DFT results

compound & system & functional & remark & result \\
\hline
InGaZnO4 (amorphous) & O atom (bonded to 1 Ga and 2 Zn; 2.77 Å from the defect) at an O vacancy (charge 0; the missing O was bonded to 1 In and 3 Zn; nearest metals Zn at 1.7 Å, Zn at 1.9 Å, In at 2.0 Å, Zn at 2.5 Å and Ga at 3.5 Å) & HSE06 on r²SCAN geometries & such values missed their lab check; a learned potential made the glass; it may ionize in a larger cell & quadrupole coupling C_Q of ¹⁷O 4.92 MHz \\
amorphous In-Ga-Zn oxide (In:Ga:Zn = 3:1:1) & O atom (bonded to 3 In and 1 Zn; 3.36 Å from the defect) at interstitial H (charge -1; as H on metal; nearest metals In at 1.9 Å, In at 2.1 Å, In at 2.9 Å, In at 3.2 Å and In at 3.7 Å) & HSE06 on r²SCAN geometries & such values missed their lab check; a learned potential made the glass; usually not the lowest form at this charge; includes a lasting rearrangement of the glass & quadrupole coupling C_Q of ¹⁷O -2.56 MHz \\
amorphous InZnO_x (In/Zn = 1/1) & O atom (bonded to 3 In and 1 Zn; 3.19 Å from the defect) at an O vacancy holding two H (charge 0; as two H on metals; the missing O was bonded to 2 In and 1 Zn; nearest metals Zn at 1.9 Å, In at 2.0 Å, In at 2.1 Å, In at 3.1 Å and In at 3.4 Å) & r²SCAN & such values missed their lab check; a learned potential made the glass; includes a lasting rearrangement of the glass & quadrupole coupling C_Q of ¹⁷O 2.40 MHz; field-gradient asymmetry η 0.83 \\
a-InGaZnO (In:Ga:Zn = 3:2:1) & O atom (bonded to 2 In and 1 Ga; 3.47 Å from the defect) at an O vacancy (charge +2; the missing O was bonded to 3 In and 1 Ga; nearest metals Ga at 2.1 Å, In at 2.3 Å, In at 2.4 Å, In at 2.8 Å and Zn at 2.9 Å) & LAK on r²SCAN geometries & such values missed their lab check; a learned potential made the glass; includes a lasting rearrangement of the glass & quadrupole coupling C_Q of ¹⁷O 5.21 MHz \\
amorphous In-Ga-Zn oxide (In:Ga:Zn = 2:1:2) & O atom (bonded to 1 In and 3 Zn; 3.34 Å from the defect) at an O vacancy holding one H (charge +1; as H on metal; the missing O was bonded to 2 In and 2 Zn; nearest metals Zn at 1.8 Å, Zn at 1.9 Å, In at 2.2 Å, In at 2.6 Å and Ga at 3.4 Å) & LAK on r²SCAN geometries & such values missed their lab check; a learned potential made the glass; the sign means little, as η is near 1 & quadrupole coupling C_Q of ¹⁷O -1.87 MHz \\
amorphous InZnO_x (In/Zn = 1/5) & O atom (bonded to 4 Zn at 1.92 to 2.12 Å) (the lower in coupling of 2 such), undefected host, quenched structure no. 1 & r²SCAN with semicore states & such values missed their lab check; a learned potential made the glass & quadrupole coupling C_Q of ¹⁷O -1.68 MHz \\
a-InGaZnO (In:Ga:Zn = 1:3:2) & O atom (bonded to 1 In and 2 Zn; 3.47 Å from the defect) at an O vacancy holding one H (charge +1; as H on metal; the missing O was bonded to 1 In and 2 Ga; nearest metals Ga at 1.9 Å, Ga at 1.9 Å, In at 2.7 Å, Zn at 3.4 Å and In at 3.5 Å) & r²SCAN & such values missed their lab check; a learned potential made the glass & quadrupole coupling C_Q of ¹⁷O 6.14 MHz; field-gradient asymmetry η 0.52 \\
amorphous InGaO_x (In/Ga = 1/1) & O atom (neighbours Ga at 1.83 Å (which has 4 O), In at 2.05 Å (5 O), In at 2.19 Å (6 O); 2.9 Å from the defect) at an O vacancy (charge 0; the missing O was bonded to 3 In; nearest metals In at 1.7 Å, In at 1.9 Å, In at 2.6 Å, Ga at 3.4 Å and Ga at 3.5 Å) & HSE06 on r²SCAN geometries & such values missed their lab check; a learned potential made the glass & quadrupole coupling C_Q of ¹⁷O 4.91 MHz; field-gradient asymmetry η 0.52 \\
In2O3 (amorphous) & O atom (bonded to 3 In; 3.13 Å from the defect) at an O vacancy holding one H (charge +1; as H on metal; the missing O was bonded to 4 In; nearest metals In at 1.8 Å, In at 2.6 Å, In at 2.6 Å, In at 3.6 Å and In at 3.6 Å) & LAK on r²SCAN geometries & such values missed their lab check; a learned potential made the glass; includes a lasting rearrangement of the glass & quadrupole coupling C_Q of ¹⁷O 4.25 MHz \\
a-InGaZnO (In:Ga:Zn = 1:2:1) & O atom (bonded to 2 In and 1 Ga; 2.89 Å from the defect) at an O vacancy holding one H (charge +1; as H on metal; the missing O was bonded to 1 In, 1 Ga and 1 Zn; nearest metals Ga at 1.7 Å, Zn at 1.9 Å, In at 2.9 Å, Zn at 3.5 Å and Ga at 3.5 Å) & r²SCAN & such values missed their lab check; a learned potential made the glass; includes a lasting rearrangement of the glass & quadrupole coupling C_Q of ¹⁷O 4.66 MHz; field-gradient asymmetry η 0.17 \\
a-InGaZnO (In:Ga:Zn = 4:1:1) & O atom (bonded to 1 In, 2 Ga and 1 Zn at 1.90 to 2.33 Å), undefected host, quenched structure no. 2 & r²SCAN with semicore states & such values missed their lab check; a learned potential made the glass & quadrupole coupling C_Q of ¹⁷O 3.62 MHz \\
amorphous InZnO_x (In/Zn = 1/3) & O atom (bonded to 3 In and 1 Zn; to 3 In and 2 Zn without the defect; 3.04 Å from the defect) at interstitial H (charge +1; as a hydroxyl; nearest metals Zn at 2.4 Å, Zn at 2.4 Å, Zn at 2.5 Å, Zn at 2.9 Å and Zn at 2.9 Å) & r²SCAN & such values missed their lab check; a learned potential made the glass & quadrupole coupling C_Q of ¹⁷O 4.43 MHz; field-gradient asymmetry η 0.54 \\
amorphous Ga-Zn oxide (Ga:Zn = 1:1) & O atom (bonded to 2 Ga and 1 Zn; 2.75 Å from the defect) at an O vacancy holding one H (charge +1; as H on metal; the missing O was bonded to 2 Ga and 2 Zn; nearest metals Ga at 1.8 Å, Zn at 2.0 Å, Ga at 2.5 Å, Zn at 2.7 Å and Zn at 2.9 Å) & LAK on r²SCAN geometries & such values missed their lab check; a learned potential made the glass & quadrupole coupling C_Q of ¹⁷O -3.63 MHz \\
a-InGaZnO (In:Ga:Zn = 1:3:6) & O atom (bonded to 1 Ga and 3 Zn; 3.68 Å from the defect) at an O vacancy (charge 0; the missing O was bonded to 1 Ga and 2 Zn; nearest metals Zn at 1.6 Å, Ga at 1.6 Å, Zn at 2.2 Å, Zn at 2.6 Å and Ga at 3.3 Å) & r²SCAN & such values missed their lab check; a learned potential made the glass; the sign means little, as η is near 1 & quadrupole coupling C_Q of ¹⁷O 1.78 MHz; field-gradient asymmetry η 0.94 \\
amorphous InGaO_x (In/Ga = 3/1) & O atom (bonded to 3 In; to 4 In without the defect; 3.28 Å from the defect) at an O vacancy (charge +2; the missing O was bonded to 4 In; nearest metals In at 2.0 Å, In at 2.2 Å, In at 2.3 Å, In at 3.0 Å and Ga at 3.2 Å) & r²SCAN & such values missed their lab check; a learned potential made the glass & quadrupole coupling C_Q of ¹⁷O 4.13 MHz; field-gradient asymmetry η 0.23 \\
a-InGaZnO (In:Ga:Zn = 2:1:3) & O atom (bonded to 1 In, 1 Ga and 2 Zn; 2.58 Å from the defect) at interstitial H (charge -1; as H on metal; nearest metals Zn at 1.6 Å, Zn at 1.9 Å, Zn at 2.8 Å, Zn at 3.0 Å and In at 3.1 Å) & LAK on r²SCAN geometries & such values missed their lab check; a learned potential made the glass; the structure isn't a minimum in HSE06; usually not the lowest form at this charge & quadrupole coupling C_Q of ¹⁷O 2.36 MHz \\
a-InGaZnO (In:Ga:Zn = 1:1:2) & O atom (bonded to 3 In and 1 Zn; 3.53 Å from the defect) at an O vacancy holding one H (charge +1; as H on metal; the missing O was bonded to 1 In, 1 Ga and 2 Zn; nearest metals Zn at 2.0 Å, Zn at 2.0 Å, In at 2.2 Å, Ga at 2.5 Å and Zn at 3.4 Å) & HSE06 on r²SCAN geometries & such values missed their lab check; a learned potential made the glass & quadrupole coupling C_Q of ¹⁷O -1.86 MHz \\
amorphous In-Ga-Zn oxide (In:Ga:Zn = 3:1:2) & O atom (bonded to 2 In and 2 Ga; to 2 In and 1 Ga without the defect; 2.31 Å from the defect) at an O vacancy (charge +2; the missing O was bonded to 1 In, 2 Ga and 1 Zn; nearest metals Zn at 2.0 Å, In at 2.1 Å, Ga at 2.2 Å, Ga at 2.3 Å and In at 3.7 Å) & LAK on r²SCAN geometries & such values missed their lab check; a learned potential made the glass; includes a lasting rearrangement of the glass & quadrupole coupling C_Q of ¹⁷O 4.63 MHz \\
amorphous GaZnO_x (Ga/Zn = 1/5) & O atom (bonded to 4 Zn; 2.87 Å from the defect) (the lower in coupling of 2 such) at an O vacancy holding two H (charge +2; as one H on metal and a hydroxyl; the missing O was bonded to 2 Ga and 1 Zn; nearest metals Ga at 1.4 Å, Zn at 1.9 Å, Ga at 2.3 Å, Zn at 3.6 Å and Zn at 3.6 Å) & r²SCAN & such values missed their lab check; a learned potential made the glass; includes a lasting rearrangement of the glass; the sign means little, as η is near 1 & quadrupole coupling C_Q of ¹⁷O -1.82 MHz; field-gradient asymmetry η 1 \\
a-InGaZnO (In:Ga:Zn = 5:1:6) & O atom (bonded to 1 In and 3 Zn; 3.86 Å from the defect) at interstitial H (charge +1; as a hydroxyl; nearest metals In at 2.5 Å, In at 2.7 Å, In at 2.7 Å, Zn at 2.8 Å and Zn at 3.0 Å) & LAK on r²SCAN geometries & such values missed their lab check; a learned potential made the glass & quadrupole coupling C_Q of ¹⁷O 2.79 MHz \\
amorphous In-Ga-Zn oxide (In:Ga:Zn = 4:2:3) & O atom (bonded to 1 In, 1 Ga and 1 Zn at 1.81 to 2.23 Å), defect-free, quenched sample 4 & r²SCAN & such values missed their lab check; a learned potential made the glass & quadrupole coupling C_Q of ¹⁷O 4.55 MHz; field-gradient asymmetry η 0.67 \\
Ga2O3 (amorphous) & O atom (bonded to 3 Ga; 3.17 Å from the defect) at an O vacancy (charge 0; the missing O was bonded to 4 Ga; nearest metals Ga at 1.5 Å, Ga at 1.8 Å, Ga at 2.3 Å, Ga at 2.3 Å and Ga at 3.4 Å) & HSE06 on r²SCAN geometries & such values missed their lab check; a learned potential made the glass & quadrupole coupling C_Q of ¹⁷O 4.62 MHz \\
a-InGaZnO (In:Ga:Zn = 1:4:1) & O atom (bonded to 1 In, 1 Ga and 1 Zn; 3.32 Å from the defect) at interstitial H (charge +1; as a hydroxyl; nearest metals Ga at 2.4 Å, Ga at 2.6 Å, In at 2.6 Å, Ga at 2.8 Å and Ga at 2.9 Å) & r²SCAN & such values missed their lab check; a learned potential made the glass; includes a lasting rearrangement of the glass & quadrupole coupling C_Q of ¹⁷O 5.29 MHz; field-gradient asymmetry η 0.53 \\
amorphous GaZnO_x (Ga/Zn = 2/1) & O atom (bonded to 3 Ga and 1 Zn; to 2 Ga and 1 Zn without the defect; 2.08 Å from the defect) at an O vacancy holding two H (charge +2; as one H on metal and a hydroxyl; the missing O was bonded to 3 Ga; nearest metals Ga at 1.6 Å, Ga at 2.0 Å, Ga at 2.3 Å, Zn at 3.1 Å and Ga at 3.2 Å) & LAK on r²SCAN geometries & such values missed their lab check; a learned potential made the glass & quadrupole coupling C_Q of ¹⁷O 3.89 MHz \\
a-InGaZnO (In:Ga:Zn = 2:1:1) & O atom (bonded to 2 In, 1 Ga and 1 Zn at 1.85 to 2.33 Å), undefected host, quenched structure no. 5 & r²SCAN with semicore states & such values missed their lab check; a learned potential made the glass & quadrupole coupling C_Q of ¹⁷O -1.77 MHz \\